Computed values

Fe3 Zn1 (No. 166) by HSE06 => theoretical band gap 0.00 eV
Cu1 Ni1 Sn2 (No. 164) by SOGGA => theoretical band gap 0.00 eV
Al2 In1 P3 (No. 156), at 2 GPa by HSE03 => theoretical band gap 1.70 eV
Ag1 Hf1 Zn4 (No. 191) by r²SCAN+D3(BJ)-ATM => theoretical band gap 0.00 eV
Mo1 Ta2 Zn1 (No. 123) by HSE06 => theoretical band gap 0.00 eV
ordered InP0.2As0.8 (No. 82) by LDA => theoretical band gap 0.00 eV
Cl1 Cs1 F6 (No. 148) by LDA => theoretical band gap 3.47 eV
Al2 H2 Sr1 (No. 164), at the lattice parameters of SrGa2H2 by LDA => theoretical band gap 0.00 eV
In2Ga2Al3P7 (R3m) by optB86b-vdW => theoretical band gap 1.04 eV
Mg5 O7 Zn2 (No. 139) by HSE06 => theoretical band gap 4.40 eV
Al1 B1 N2 (No. 26) by M05 => theoretical band gap 6.53 eV
Hg2 Mg2 Se3 Te1 (No. 115) by MS1 => theoretical band gap 0.48 eV